Computed values

Formula & Space group & Case & Functional & Remark & Optical dielectric constant ε$_{∞}$ with the gap opened to match HSE06 & Static dielectric constant ε$_{0}$ with a scissor correction to the HSE06 gap \\
\hline
SmRbSe$_{2}$ & R$\bar{3}$m & carriers: both & PBEsol, with the gap widened to HSE06's & 4f levels left out & 5.0 & 14.7 \\
TlSmSe2 & R-3m & carriers: both & PBEsol, with the gap widened to HSE06's & 4f levels left out & 7.6 & 25.7 \\
AgKO & I4/mmm & carriers: holes & PBEsol, with the gap widened to HSE06's & - & 3.4 & 5.8 \\
CsCl-type TlBr & Pm$\bar{3}$m & carriers: electrons & PBEsol, with the gap widened to HSE06's & - & 5.5 & 62.4 \\
antifluorite Na$_{2}$S & - & carriers: holes & PBEsol, with the gap widened to HSE06's & - & 3.2 & 6.2 \\
AlLiTe$_{2}$ & I$\bar{4}$2d & carriers: holes & PBEsol, with the gap widened to HSE06's & - & 5.6 & 7.7 \\
LiCoS2 & P-3m1 & carriers: holes & PBEsol, with the gap widened to HSE06's & - & 11.0 & 15.3 \\
MgH$_{2}$ & Pa$\bar{3}$ & carriers: holes & PBEsol, with the gap widened to HSE06's & - & 4.2 & 38.1 \\